r2SCAN+rVV10 gives RuO4 on non-crystalline SiO2 with 2.1 O–SiMe3 and 2.1 OH per nm² (associative (non-dissociative) adsorption at 0.69 nm⁻²) (remark: not checked against measurements; distant slab atoms move, so it may depend on the cell's size; one small patch, and a learned potential made the glass; the surface is metastable, as it has a lower form; at best metastable, as a reacted form is lower in r2SCAN+rVV10) an E_ads (negative for stable adsorption) of -0.58 eV.

rev-vdW-DF2 gives Hf(OiPr)4 adsorbed on Ru(0001), with a full layer of H in fcc hollows (associative (non-dissociative) adsorption at 0.63 nm⁻²) (remark: not checked against measurements; counts from the monomer, though the vapour can be largely dimers) an E_ads (negative for stable adsorption) of -1.03 eV.